| Compound | Symmetry | System | Theory | Remark | Work function [eV] |
|---|---|---|---|---|---|
| HfPdSi (hafnium palladium silicide) | P2$_1$/m | (010) slab, slab thickness = 7.8 Å | rev-vdW-DF2 | - | 4.60 |
| MgPb$_2$SSe$_2$ | Imm2 | (100) slab, slab thickness = 6.1 Å | DFT-LDA | - | 4.45 |
| Ge$_2$Te$_3$ | P$\bar{3}$1m | atomically thin sheet, N = 4 layers | hybrid DFT (HSE06) | - | 5.17 |
| Hf$_4$AlP (hafnium aluminum phosphide) | I422 | (100) slab, slab thickness = 6.5 Å | MS1 | - | 3.10 |
| ordered Ta$_2$W$_{2.5}$Mo$_{0.5}$ | P4/mmm | (110) slab, slab thickness = 6.8 Å | hybrid DFT (HSE06) | - | 4.86 |
| TaGeTe$_4$ | - | Bi-on-Ge substitution (Bi$_{Ge}$) in a sheet, 1 out of 6 | HISS | doubtful: the cells may differ in a second way, such as a distortion that only some of them made, so their differences needn't come from the stated change | 4.75 |
| Ag$_3$Cu$_4$ intermetallic | R$\bar{3}$m | (11$\bar{2}$0) slab, slab thickness = 5.5 Å | DFT (r2SCAN) | doubtful: the k-mesh, or the interpolation on it, may be too coarse | 4.24 |
| VGaO$_3$ (vanadium gallium oxide) | P6$_3$/mmc | (10$\bar{1}$0) slab, slab thickness = 5.5 Å | DFT (r2SCAN) | - | 4.86 |
| La2Pd6B | P-3m1 | (0001) surface, 10.6 Å film | GAM | - | 3.55 |
| La3Ru2Cu4 | C2/m | (010) surface, 6.3 Å film | vdW-DF3-opt2 | - | 3.73 |
| Co$_2$PtNi$_4$ intermetallic | Imm2 | (100) slab, slab thickness = 6.3 Å | DFT (r2SCAN) | - | 4.43 |
| V$_4$Ru$_4$Ir$_5$ intermetallic | I4/m | (101) slab, slab thickness = 10.5 Å | hybrid DFT (HSE06) | - | 4.57 |
| Ru$_2$Co$_2$CuAl$_5$ intermetallic | P4/mmm | (110) slab, slab thickness = 8.4 Å | DFT (r2SCAN) | - | 4.85 |
| Hf5Ru6Sn | Immm | (001) surface, 20.4 Å film | r2SCAN+SOC | - | 4.43 |
| Pd$_6$Cu$_5$Ge (palladium copper germanide) | - | slab cut parallel to the (010) plane, ~13 Å thick, indexed on the ordered crystal's axes | DFT (PBEsol) | - | 4.91 |
| MgYAl$_4$ intermetallic | - | slab cut parallel to the (100) plane, ~9 Å slab cut parallel to {11-20} of the hexagonal parent structure, with Ag occupying the outermost Mg sites | HSEsol | - | 4.06 |
| Fe$_2$CoNi$_3$ intermetallic | P$\bar{3}$m1 | (11$\bar{2}$0) slab, slab thickness = 6.2 Å | DFT (PBEsol) | - | 4.45 |
| IrNiCu$_2$ intermetallic | P4mm | (110) slab, slab thickness = 9.2 Å | hybrid DFT (HSE06) | - | 4.87 |
| LaGa$_3$ intermetallic | C2/m | (010) slab, slab thickness = 10.6 Å | HSEsol | - | 3.81 |
| In2SnTeO8 | Cmmm | (100) surface, 10.0 Å film | mTASK | - | 7.04 |
| Ti$_4$Ru$_5$Sn intermetallic | P4/mmm | (110) slab, slab thickness = 4.3 Å | HISS | - | 4.54 |
| Ti$_3$Au$_5$ intermetallic | P4/mmm | (110) slab, slab thickness = 9.6 Å | DFT (PBEsol) | - | 4.72 |
| VCoNi2Si5 | Imm2 | (100) surface, 3.8 Å film | vdW-DF3-opt2 | - | 4.73 |
| BaCa$_2$Au$_2$ intermetallic | I4/mmm | (100) slab, slab thickness = 9.6 Å | hybrid DFT (HSE06) | - | 2.73 |